DFT results

Q: What does PBEsol give for Mg7Se6Te (space group No. 160)?
A: The elastic constant C13 is 31.15 GPa, the elastic constant C33 is 74.16 GPa, the elastic constant C44 is 12.08 GPa, the Poisson's ratio (Voigt–Reuss–Hill average) is 0.357, the polycrystalline longitudinal sound velocity is 4.372 km/s and the transverse sound velocity vt of the polycrystalline aggregate is 2.062 km/s.

Q: What does PBEsol give for Ti2VIr2CuGa2 (space group No. 115)?
A: The elastic constant C13 is 178.6 GPa, the elastic constant C33 is 244.7 GPa, the elastic constant C44 is 121.5 GPa, the largest local magnetic moment (spin contribution) is 1.648 μ_B, the Poisson's ratio (Voigt–Reuss–Hill average) is 0.331 and the polycrystalline longitudinal sound velocity is 5.250 km/s.

Q: What does PBEsol give for LiBaAs (space group P63/mmc)?
A: The elastic constant C13 is 24.20 GPa, the elastic constant C33 is 58.85 GPa, the elastic constant C44 is 31.25 GPa, the Poisson's ratio (Voigt–Reuss–Hill average) is 0.202, the polycrystalline longitudinal sound velocity is 4.112 km/s and the transverse sound velocity vt of the polycrystalline aggregate is 2.512 km/s.

Q: What does HSE06 give for thallium(I) hexafluorophosphate (space group No. 148)?
A: The elastic constant C13 is 7.96 GPa, the elastic constant C33 is 28.00 GPa, the elastic constant C44 is 3.97 GPa, the Poisson's ratio (Voigt–Reuss–Hill average) is 0.322, the polycrystalline longitudinal sound velocity is 2.037 km/s and the transverse sound velocity vt of the polycrystalline aggregate is 1.044 km/s.

Q: What does PBEsol give for LaYCuZn (space group P4mm)?
A: The elastic constant C13 is 52.59 GPa, the elastic constant C33 is 88.21 GPa, the elastic constant C44 is 30.46 GPa, the direction-averaged Drude plasma frequency is 4.105 eV, the Drude plasma frequency for light polarized in the basal plane is 4.247 eV and the c-axis Drude plasma frequency is 3.807 eV.

Task: estimate the PBEsol result for Ba2PtCu (space group R3m).
Answer: elastic constant C13 6.58 GPa, elastic constant C33 21.46 GPa, elastic constant C44 2.64 GPa, direction-averaged Drude plasma frequency 3.229 eV, Drude plasma frequency for light polarized in the basal plane 3.285 eV and c-axis Drude plasma frequency 3.115 eV

Task: estimate the r2SCAN result for Li2MgGeTe4 (space group No. 82).
Answer: elastic constant C13 23.51 GPa, elastic constant C33 35.99 GPa, elastic constant C44 16.32 GPa, Poisson's ratio (Voigt–Reuss–Hill average) 0.319, polycrystalline longitudinal sound velocity 3.175 km/s and transverse sound velocity vt of the polycrystalline aggregate 1.638 km/s

Task: estimate the PBEsol result for Be3CdZn3Te7 (space group R3m).
Answer: elastic constant C13 29.93 GPa, elastic constant C33 107.2 GPa, elastic constant C44 22.92 GPa, Poisson's ratio (Voigt–Reuss–Hill average) 0.283, polycrystalline longitudinal sound velocity 3.951 km/s and transverse sound velocity vt of the polycrystalline aggregate 2.172 km/s

Task: estimate the PBEsol result for CsRbNa2S2 (cesium rubidium sodium sulfide) (space group No. 99).
Answer: elastic constant C13 18.37 GPa, elastic constant C33 34.80 GPa, elastic constant C44 9.90 GPa, Poisson's ratio (Voigt–Reuss–Hill average) 0.287, polycrystalline longitudinal sound velocity 3.500 km/s and transverse sound velocity vt of the polycrystalline aggregate 1.913 km/s

Task: estimate the r2SCAN result for Ti2MoGa (space group P4/mmm).
Answer: elastic constant C13 101.2 GPa, elastic constant C33 229.6 GPa, elastic constant C44 54.39 GPa, Poisson's ratio (Voigt–Reuss–Hill average) 0.322, polycrystalline longitudinal sound velocity 5.806 km/s and transverse sound velocity vt of the polycrystalline aggregate 2.973 km/s

Task: estimate the PBEsol result for InGaAlP3 (indium gallium aluminum phosphide) (space group No. 156).
Answer: elastic constant C13 42.22 GPa, elastic constant C33 157.0 GPa, elastic constant C44 36.94 GPa, Poisson's ratio (Voigt–Reuss–Hill average) 0.272, estimated Vickers hardness (empirical correlation) 6.346 GPa and polycrystalline longitudinal sound velocity 5.905 km/s

Q: What does r2SCAN give for the Mg-Hf-Sn compound MgHf2Sn (space group No. 123)?
A: The elastic constant C13 is 72.48 GPa, the elastic constant C33 is 143.5 GPa, the elastic constant C44 is 81.53 GPa, the Poisson's ratio (Voigt–Reuss–Hill average) is 0.263, the polycrystalline longitudinal sound velocity is 4.188 km/s and the transverse sound velocity vt of the polycrystalline aggregate is 2.376 km/s.

Task: estimate the LDA result for KTlS (potassium thallium sulfide) (space group No. 156).
Answer: elastic constant C13 17.67 GPa, elastic constant C33 35.17 GPa, elastic constant C44 12.99 GPa, Poisson's ratio (Voigt–Reuss–Hill average) 0.303, polycrystalline longitudinal sound velocity 2.684 km/s and transverse sound velocity vt of the polycrystalline aggregate 1.428 km/s

Q: What does PBEsol give for Ba2AgP (barium silver phosphide) (space group No. 166)?
A: The elastic constant C13 is 17.89 GPa, the elastic constant C33 is 31.03 GPa, the elastic constant C44 is 16.32 GPa, the Poisson's ratio (Voigt–Reuss–Hill average) is 0.280, the polycrystalline longitudinal sound velocity is 2.960 km/s and the transverse sound velocity vt of the polycrystalline aggregate is 1.636 km/s.

Q: What does PBEsol give for LiCaN (lithium calcium nitride) (space group No. 131)?
A: The elastic constant C13 is 34.69 GPa, the elastic constant C33 is 124.0 GPa, the elastic constant C44 is 33.48 GPa, the Poisson's ratio (Voigt–Reuss–Hill average) is 0.258, the polycrystalline longitudinal sound velocity is 7.395 km/s and the transverse sound velocity vt of the polycrystalline aggregate is 4.224 km/s.

Q: What does HSE06 give for the Au-Cu-Sn compound Au2CuSn (space group No. 160)?
A: The elastic constant C13 is 66.35 GPa, the elastic constant C33 is 131.6 GPa, the elastic constant C44 is 3.83 GPa, the Poisson's ratio (Voigt–Reuss–Hill average) is 0.452, the polycrystalline longitudinal sound velocity is 2.850 km/s and the transverse sound velocity vt of the polycrystalline aggregate is 0.846 km/s.

Task: estimate the PBEsol result for TiMoNi (space group I4mm).
Answer: elastic constant C13 154.4 GPa, elastic constant C33 329.1 GPa, elastic constant C44 79.49 GPa, direction-averaged Drude plasma frequency 4.186 eV, Drude plasma frequency for light polarized in the basal plane 4.259 eV and c-axis Drude plasma frequency 4.036 eV

Task: estimate the PBEsol result for Ga2Al4P3As3 (space group No. 156).
Answer: elastic constant C13 37.64 GPa, elastic constant C33 165.0 GPa, elastic constant C44 34.43 GPa, Poisson's ratio (Voigt–Reuss–Hill average) 0.268, estimated Vickers hardness (empirical correlation) 6.469 GPa and polycrystalline longitudinal sound velocity 6.100 km/s

Q: What does PBEsol give for MoCu2Ag (space group P4/mmm)?
A: The elastic constant C13 is 140.4 GPa, the elastic constant C33 is 222.4 GPa, the elastic constant C44 is 86.20 GPa, the direction-averaged Drude plasma frequency is 6.111 eV, the Drude plasma frequency for light polarized in the basal plane is 6.905 eV and the c-axis Drude plasma frequency is 4.081 eV.

Task: estimate the HSE06 result for the Cd-Ag-Zn compound CdAgZn (space group No. 187).
Answer: elastic constant C13 32.46 GPa, elastic constant C33 132.3 GPa, elastic constant C44 15.57 GPa, Poisson's ratio (Voigt–Reuss–Hill average) 0.331, polycrystalline longitudinal sound velocity 3.559 km/s and transverse sound velocity vt of the polycrystalline aggregate 1.791 km/s

Task: estimate the PBEsol result for InTi2Mo (space group P4/mmm).
Answer: elastic constant C13 101.3 GPa, elastic constant C33 176.4 GPa, elastic constant C44 56.40 GPa, direction-averaged Drude plasma frequency 3.834 eV, Drude plasma frequency for light polarized in the basal plane 4.000 eV and c-axis Drude plasma frequency 3.478 eV

Q: What does HSE06 give for Li2TlSbO4 (space group No. 121)?
A: The elastic constant C13 is 38.12 GPa, the elastic constant C33 is 60.67 GPa, the elastic constant C44 is 5.50 GPa, the Poisson's ratio (Voigt–Reuss–Hill average) is 0.394, the polycrystalline longitudinal sound velocity is 3.425 km/s and the transverse sound velocity vt of the polycrystalline aggregate is 1.433 km/s.

Q: What does PBEsol give for MgScSi2 (magnesium scandium silicide) (space group No. 123)?
A: The elastic constant C13 is 60.83 GPa, the elastic constant C33 is 179.8 GPa, the elastic constant C44 is 42.92 GPa, the direction-averaged Drude plasma frequency is 6.713 eV, the Drude plasma frequency for light polarized in the basal plane is 7.074 eV and the c-axis Drude plasma frequency is 5.923 eV.

Q: What does PBEsol give for Rb2Sr2AsSb (space group No. 99)?
A: The elastic constant C13 is 13.33 GPa, the elastic constant C33 is 29.57 GPa, the elastic constant C44 is 4.25 GPa, the Poisson's ratio (Voigt–Reuss–Hill average) is 0.310, the polycrystalline longitudinal sound velocity is 2.760 km/s and the transverse sound velocity vt of the polycrystalline aggregate is 1.449 km/s.

Q: What does PBEsol give for HgZn5S4Te2 (space group No. 146)?
A: The elastic constant C13 is 38.21 GPa, the elastic constant C33 is 121.3 GPa, the elastic constant C44 is 21.56 GPa, the Poisson's ratio (Voigt–Reuss–Hill average) is 0.317, the polycrystalline longitudinal sound velocity is 4.240 km/s and the transverse sound velocity vt of the polycrystalline aggregate is 2.197 km/s.

Task: estimate the r2SCAN result for Mg5S4Se (space group No. 139).
Answer: elastic constant C13 42.86 GPa, elastic constant C33 146.3 GPa, elastic constant C44 57.77 GPa, Poisson's ratio (Voigt–Reuss–Hill average) 0.211, polycrystalline longitudinal sound velocity 7.077 km/s and transverse sound velocity vt of the polycrystalline aggregate 4.280 km/s

Task: estimate the PBEsol result for InAl3P3Sb (space group No. 156).
Answer: elastic constant C13 37.79 GPa, elastic constant C33 144.2 GPa, elastic constant C44 28.28 GPa, Poisson's ratio (Voigt–Reuss–Hill average) 0.286, estimated Vickers hardness (empirical correlation) 5.327 GPa and polycrystalline longitudinal sound velocity 5.713 km/s

Q: What does PBEsol give for TiSi2C3 (space group P63mc)?
A: The elastic constant C13 is 90.82 GPa, the elastic constant C33 is 419.3 GPa, the elastic constant C44 is 33.35 GPa, the Poisson's ratio (Voigt–Reuss–Hill average) is 0.319, the polycrystalline longitudinal sound velocity is 9.437 km/s and the transverse sound velocity vt of the polycrystalline aggregate is 4.868 km/s.

Task: estimate the PBEsol result for LiBa4AuC2O10 (space group I-42m).
Answer: elastic constant C13 45.04 GPa, elastic constant C33 111.0 GPa, elastic constant C44 23.80 GPa, Poisson's ratio (Voigt–Reuss–Hill average) 0.305, polycrystalline longitudinal sound velocity 4.401 km/s and transverse sound velocity vt of the polycrystalline aggregate 2.333 km/s

Task: estimate the PBEsol result for the Ba-Pd-Sn compound BaPd2Sn (space group No. 166).
Answer: elastic constant C13 28.49 GPa, elastic constant C33 77.35 GPa, elastic constant C44 13.61 GPa, Poisson's ratio (Voigt–Reuss–Hill average) 0.322, polycrystalline longitudinal sound velocity 3.440 km/s and transverse sound velocity vt of the polycrystalline aggregate 1.764 km/s

Task: estimate the PBEsol result for Ga4BAs5 (space group I-4m2).
Answer: elastic constant C13 54.24 GPa, elastic constant C33 132.8 GPa, elastic constant C44 60.34 GPa, Poisson's ratio (Voigt–Reuss–Hill average) 0.240, estimated Vickers hardness (empirical correlation) 7.447 GPa and polycrystalline longitudinal sound velocity 5.195 km/s

Q: What does PBEsol give for Ca3SeC3 (space group P-6m2)?
A: The elastic constant C13 is 22.04 GPa, the elastic constant C33 is 132.5 GPa, the elastic constant C44 is 27.84 GPa, the Poisson's ratio (Voigt–Reuss–Hill average) is 0.290, the polycrystalline longitudinal sound velocity is 5.925 km/s and the transverse sound velocity vt of the polycrystalline aggregate is 3.220 km/s.